Calculated properties

We ran SevenNet-l3i5 (machine-learned potential) on the (010) surface plane of MnP-type palladium monosilicide (film 6.9 angstroms in thickness) and found that its surface energy σ is 1.14 J/m2.
When the (0001) surface plane of hcp zinc (film 11.6 angstroms in thickness) is calculated with revPBE (remark: doubtful: it includes the strain energy of another functional's geometry), the surface energy σ is 0.13 J/m2. In the lab, it shows a surface energy of 0.575 J/m² (hcp, single crystal, (0001) face, cleavage).
When the (11-20) surface plane of Li₂TaSbO₆ [R-3] (film 5.2 angstroms in thickness) is calculated with r2SCAN, the surface energy σ is 1.18 J/m2.
When the (010) surface plane of InGaAlP₃ [Cm] (film 8.0 angstroms in thickness) is calculated with MS2 (remark: doubtful: it includes the strain energy of another functional's geometry), the surface energy σ is 0.84 J/m2.
We ran PBEsol on the (001) surface of LiAlO2 [P41212] (9.4 Å film) and found that its surface energy σ is 1.71 J/m2.
When the (10-10) surface of TaMn2 [P63/mmc] (8.2 Å film) is calculated with PBEsol (remark: doubtful), the surface energy σ is 3.54 J/m2.
When the (001) surface plane of osbornite (titanium nitride) (film 12.6 angstroms in thickness) is calculated with MACE-MPA-0 (machine-learned potential), the surface energy σ is 1.25 J/m2.
When the (110) surface plane of rutile tin dioxide (film 10.1 angstroms in thickness) is calculated with PET-OMAD-S+D3(BJ) (machine-learned potential), the surface energy σ is 1.55 J/m2.
We ran PBEsol on the (110) surface of zinc-blende GaBi [F-43m] (11.2 Å film) and found that its surface energy σ is 0.43 J/m2.
When the (010) surface plane of Pt₂AuAg [C2/m] (film 7.0 angstroms in thickness) is calculated with WC (remark: doubtful: it includes the strain energy of another functional's geometry), the surface energy σ is 2.01 J/m2.
We ran PW91 on the (11-20) surface plane of Hf₂PtNiSn₂ [R3m] (film 4.4 angstroms in thickness) (remark: doubtful: it includes the strain energy of another functional's geometry) and found that its surface energy σ is 1.71 J/m2.
We ran PBEsol on the (11-20) surface plane of thallium arsenic selenide (Tl₃AsSe₃) [R3m] (film 9.8 angstroms in thickness) and found that its surface energy σ is 0.26 J/m2.
When the (110) surface plane of HfTiNbN₃ [I4mm] (film 6.6 angstroms in thickness) is calculated with PBEsol, the surface energy σ is 1.58 J/m2.
When the (010) surface of Si2N2O [Cmc21] (5.5 Å film) is calculated with r2SCAN (remark: doubtful: it includes the strain energy of another functional's geometry), the surface energy σ is 2.26 J/m2.
When the (110) surface of Zn3SO2 [Cmc21] (5.2 Å film) is calculated with PET-OMat-S (machine-learned potential), the surface energy σ is 0.52 J/m2.
We ran PBEsol on the (110) surface plane of aluminum tantalate (AlTaO₄) [I4₁md] (film 9.2 angstroms in thickness) and found that its surface energy σ is 1.24 J/m2.
When the (010) surface plane of Cd₄SSeTe₂ [Cm] (film 8.8 angstroms in thickness) is calculated with PBEsol, the surface energy σ is 0.26 J/m2.
When the (010) surface plane of TiMoCo [Ima2] (film 11.7 angstroms in thickness) is calculated with r2SCAN, the surface energy σ is 2.81 J/m2.
When the (11-20) surface plane of NaHg₂ [P6/mmm] (film 10.3 angstroms in thickness) is calculated with PET-OMat-S (machine-learned potential), the surface energy σ is 0.29 J/m2.
When the (100) surface plane of anti-Ruddlesden-Popper Sr₄Sb₂O (film 4.9 angstroms in thickness) is calculated with MACE-MPA-0 (machine-learned potential), the surface energy σ is 0.56 J/m2.
When the (100) surface plane of PbSn₃O₈ [Cmmm] (film 6.8 angstroms in thickness) is calculated with SevenNet-0 (machine-learned potential), the surface energy σ is 0.75 J/m2.
When the (110) surface plane of zinc-blende cadmium selenide [F-43m] (film 6.5 angstroms in thickness) is calculated with LDA, the surface energy σ is 0.50 J/m2.
We ran r2SCAN on the (11-20) surface plane of SrZn₂N₂ [P-3m1] (film 3.6 angstroms in thickness) and found that its surface energy σ is 1.11 J/m2.
When the (10-10) surface plane of wurtzite indium phosphide [P6₃mc] (film 3.6 angstroms in thickness) is calculated with PET-OMAD-S (machine-learned potential), the surface energy σ is 0.53 J/m2. Experimentally, InP (F-43m) has a surface energy of 0.86 J/m² ((110) face, fracture surface energy).